[PET-OMat-S (machine-learned potential)] WMnNiAl [F-43m], shear strain of +3% between the [001] and [110] directions (remark: without LO-TO splitting): highest zone-center phonon frequency = 336 cm⁻¹